Calculations on the reaction CoH(PF3)4(g) + Si2Cl6(g) + 5/2 H2(g) → CoSi2(s) + 4 PF3(g) + 6 HCl(g) with r2SCAN+rVV10//rev-vdW-DF2 (remark: this method missed its lab check, putting depositions too far uphill) yield an electronic reaction energy of 6.14 eV, a reaction free energy with each gas at 1 bar (200 °C) of 1.78 eV, a reaction free energy with each gas at 1 bar (300 °C) of 0.94 eV and a reaction free energy with each gas at 1 bar (400 °C) of 0.12 eV.

Calculations on the reaction CoCp(CO)2(g) + 5 O2(g) → Co(s) + 5 CO2(g) + 2 CO(g) + 5/2 H2(g) with RPBE//rev-vdW-DF2 (remark: this method missed its lab check, putting depositions too far uphill) yield an electronic reaction energy of -18.53 eV, a reaction free energy with each gas at 1 bar (200 °C) of -20.91 eV, a reaction free energy with each gas at 1 bar (300 °C) of -21.33 eV and a reaction free energy with each gas at 1 bar (400 °C) of -21.75 eV.

Calculations on the reaction Ti(N(CH3)2)4(g) + SiH3N(CH3)2(g) → TiSi(s) + HN(CH3)2(g) + 4 CH3NCH2(g) + 3 H2(g) with r2SCAN+rVV10//rev-vdW-DF2 (remark: this method missed its lab check, putting depositions too far uphill) yield an electronic reaction energy of 5.71 eV, a reaction free energy with each gas at 1 bar (200 °C) of 1.20 eV, a reaction free energy with each gas at 1 bar (300 °C) of 0.40 eV and a reaction free energy with each gas at 1 bar (400 °C) of -0.41 eV.

With RPBE//rev-vdW-DF2, we obtain for the reaction WF6(g) + 3/2 SiH4(g) → W(s) + 3/2 SiF4(g) + 3 H2(g), per W atom deposited (remark: this method missed its lab check, putting depositions too far uphill) an electronic reaction energy of -4.46 eV, a reaction free energy with each gas at 1 bar (200 °C) of -5.54 eV, a reaction free energy with each gas at 1 bar (300 °C) of -5.74 eV and a reaction free energy with each gas at 1 bar (400 °C) of -5.96 eV.

Calculations on the deposition reaction ZrBr4 + 2 SiHCl3 + 4 H2 → ZrSi2 + 4 HBr + 6 HCl (solid ZrSi2, all other species gaseous) with RPBE//rev-vdW-DF2 (remark: this method missed its lab check, putting depositions too far uphill) yield an electronic reaction energy of 7.92 eV, a reaction free energy with each gas at 1 bar (200 °C) of 5.89 eV, a reaction free energy with each gas at 1 bar (300 °C) of 5.48 eV and a reaction free energy with each gas at 1 bar (400 °C) of 5.07 eV.

Calculations on the reaction 3/2 Mo2N(s) + MoCl5(g) → 5/2 MoCl2(s) + 3/2 MoN(s) with optB88-vdW//rev-vdW-DF2 (remark: this method missed its lab check, putting depositions too far uphill) yield an electronic reaction energy of -3.38 eV, a reaction free energy with each gas at 1 bar (200 °C) of -2.05 eV, a reaction free energy with each gas at 1 bar (300 °C) of -1.80 eV and a reaction free energy with each gas at 1 bar (400 °C) of -1.54 eV.

Calculations on the reaction Co(iPr-dad)2(g) + 3/2 Al(CH3)2Cl(g) → CoAl(s) + 1/2 AlCl3(g) + 13/6 CH3CHCH2(g) + 5/2 C2H4(g) + 4 HCN(g) + 7/2 CH4(g) (iPr-dad: 1,4-diisopropyl-1,4-diazabutadiene) with r2SCAN+rVV10//rev-vdW-DF2 (remark: this method missed its lab check, putting depositions too far uphill) yield an electronic reaction energy of 6.92 eV, a reaction free energy with each gas at 1 bar (200 °C) of -1.30 eV, a reaction free energy with each gas at 1 bar (300 °C) of -2.84 eV and a reaction free energy with each gas at 1 bar (400 °C) of -4.36 eV.

With RPBE//rev-vdW-DF2, we obtain for the reaction Ni(EtCp)2(g) + 37/2 O2(g) → Ni(s) + 14 CO2(g) + 9 H2O(g) (remark: this method missed its lab check, putting depositions too far uphill) an electronic reaction energy of -76.09 eV, a reaction free energy with each gas at 1 bar (200 °C) of -77.50 eV, a reaction free energy with each gas at 1 bar (300 °C) of -77.88 eV and a reaction free energy with each gas at 1 bar (400 °C) of -78.28 eV.

With RPBE//rev-vdW-DF2, we obtain for the reaction Ni(EtCp)2(g) + SiCl4(g) + H2(g) → NiSi(s) + 2 cyclo[C(CHCH3)CHCHCHCH](g) + 4 HCl(g) (remark: this method missed its lab check, putting depositions too far uphill) an electronic reaction energy of 2.87 eV, a reaction free energy with each gas at 1 bar (200 °C) of 0.39 eV, a reaction free energy with each gas at 1 bar (300 °C) of -0.06 eV and a reaction free energy with each gas at 1 bar (400 °C) of -0.52 eV.

With optB88-vdW//rev-vdW-DF2, we obtain for the reaction Mo(acac)3(g) + SiH4(g) → Mo(s) + SiH3OC(CH3)(CHC(CH3)(O))(g) + 8/5 CH2CCHCCH(g) + 2 CO2(g) + 43/10 H2(g) (acac: acetylacetonate) (remark: this method missed its lab check, putting depositions too far uphill) an electronic reaction energy of 8.67 eV, a reaction free energy with each gas at 1 bar (200 °C) of 2.73 eV, a reaction free energy with each gas at 1 bar (300 °C) of 1.70 eV and a reaction free energy with each gas at 1 bar (400 °C) of 0.67 eV.

With RPBE//rev-vdW-DF2, we obtain for the reaction Ni(acac)2(g) → Ni(s) + 9/2 C(s) + 2 CO2(g) + 7/2 CH4(g) (acac: acetylacetonate) (remark: this method missed its lab check, putting depositions too far uphill) an electronic reaction energy of -3.05 eV, a reaction free energy with each gas at 1 bar (200 °C) of -6.14 eV, a reaction free energy with each gas at 1 bar (300 °C) of -6.71 eV and a reaction free energy with each gas at 1 bar (400 °C) of -7.27 eV.

With RPBE//rev-vdW-DF2, we obtain for the reaction Ir(C2H4)2Cp(g) + 15/7 AlH(CH3)2(g) → IrAl(s) + 8/7 AlCp(g) + 2 C2H4(g) + 25/7 CH4(g) (remark: this method missed its lab check, putting depositions too far uphill) an electronic reaction energy of -4.31 eV, a reaction free energy with each gas at 1 bar (200 °C) of -5.94 eV, a reaction free energy with each gas at 1 bar (300 °C) of -6.30 eV and a reaction free energy with each gas at 1 bar (400 °C) of -6.65 eV.